Simulation summary

We ran DFT (PBEsol) on monoclinic Hg2Cd2Mg2S4TeSe (Cm) (1 + 1 superlattice) and found that its volume is 26.3 Å³/atom.

We ran r2SCAN+D3(BJ) on a 2D sheet of GaInSSe2 (two layers, turned 180°, Se over In) and found that its lattice constant a is 3.878 Å, its mean distance to the nearest neighbour is 2.429 Å, its height between the outermost atoms is 15.72 Å and its spacing of the two layers' centres is 9.454 Å.

We ran RPA@r2SCAN on BiInAs2 (R3m) (remark: doubtful: it includes the strain energy of another functional's geometry) and found that its energy of formation is 0.05 eV/atom.

When 3R-TaS2 is calculated with SCAN, the density of states within about 0.4 eV of the Fermi level is 0.614 states/eV per atom.

When monoclinic Cr2Ir2CoNi intermetallic (Pm) (1 + 1 superlattice) is calculated with DFT (PBEsol), the volume is 11.8 Å³/atom.

We ran RPA@r2SCAN on trigonal SrCaMgH6 (strontium calcium magnesium hydride) (P3m1) (1 + 1 superlattice) and found that its energy of formation is -0.49 eV/atom.

When tetragonal LaCaTeSe (P4mm) (4 + 4 superlattice) is calculated with DFT (r2SCAN), the volume is 30.6 Å³/atom.

When orthorhombic Sc3AsS2 (Immm) is calculated with DFT (PBEsol), the density of states within about 0.4 eV of the Fermi level is 0.437 states/eV per atom.

We ran MS0 on tetragonal LiPdAu intermetallic (P-4m2) (2 + 2 superlattice) and found that its energy of formation is -0.35 eV/atom.

We ran rSCAN on tetragonal IrSnPb intermetallic (P4/nmm) (1 + 1 superlattice) and found that its energy of formation is -0.15 eV/atom.

We ran DFT (PBEsol) on Fe2Ga (P-3m1) and found that its computed band gap is 0.00 eV.

We ran DFT (PBEsol) on TaTiSi (P4/mbm) (1 + 1 superlattice) and found that its computed band gap is 0.00 eV.

We ran hybrid DFT (HSE06) on tetragonal HgBeSiGeAs4 (I-4) (3 + 3 superlattice) and found that its energy of formation is -0.14 eV/atom.

When orthorhombic La2NiPtGe4 (lanthanum nickel platinum germanide) (Amm2) (1 + 1 superlattice) is calculated with DFT (PBEsol), the density of states within about 0.4 eV of the Fermi level is 0.420 states/eV per atom.

We ran DFT (r2SCAN) on tetragonal Ta5Cu intermetallic (P4/mmm) and found that its density of states within about 0.4 eV of the Fermi level is 0.987 states/eV per atom.

We ran r2SCAN+D3(BJ) on monoclinic HfMoTa2O8 (hafnium molybdenum tantalum oxide) (P2/m) (1 + 1 superlattice) and found that its mean distance from Hf to its 6 nearest neighbours is 2.069 Å and its mean distance from Mo to its 6 nearest neighbours is 2.130 Å.

We ran DFT (PBEsol) on tetragonal Pt2AuIn intermetallic (I4/mmm) and found that its volume is 16.5 Å³/atom.

We ran BEEF-vdW on tetragonal BeGa2Te4 (beryllium gallium telluride) (I-4) and found that its energy of formation is -0.34 eV/atom.

We ran r2SCAN-L on tetragonal In (I4/mmm) and found that its density of states within about 0.4 eV of the Fermi level is 0.476 states/eV per atom.

We ran MS-PBEl on tetragonal MnSnNi6 intermetallic (P4/mmm) (2 + 2 superlattice) and found that its density of states within about 0.4 eV of the Fermi level is 0.651 states/eV per atom, its spin polarisation near the Fermi level is -11.57 % and its largest spin moment on one atom is 3.501 μB.

When Cr3Si-type PtNb3 is calculated with DFT (r2SCAN), the density of states within about 0.4 eV of the Fermi level is 1.068 states/eV per atom.

We ran PBEsol+DMFT on cubic Co2GaGe (cobalt gallium germanide) (Fm-3m) and found that its computed band gap is 0.00 eV.

We ran DFT (PBEsol) on rhombohedral BaHgO2 (barium mercury oxide) (R-3m) and found that its onset of strong absorption (10 per μm) is 3.166 eV, its reflectance at 589 nm is 13.82 %, its refractive index at 589 nm is 2.184, its extinction coefficient at 589 nm is 0.000, its refractive index at 193 nm is 1.718 and its extinction coefficient at 193 nm is 1.386.

When rhombohedral CeSnO4 (cerium tin oxide) (R-3m) (1 + 1 superlattice) is calculated with hybrid DFT (HSE06), the density is 7.457 g/cm³, the mean distance to the nearest neighbour is 2.226 Å, the lattice constant a is 3.687 Å, the lattice constant c is 18.32 Å, the mean distance from Ce to its 8 nearest neighbours is 2.315 Å and the mean distance from Sn to its 8 nearest neighbours is 2.224 Å.